Computed values

Q: What does OFR2 give for RuIr₂TaSi₂ [I4mm]?
A: The mixing enthalpy with respect to P4/mmm TaRu₃Si₂ and P4/mmm TaIr₃Si₂ is -88.34 meV/atom.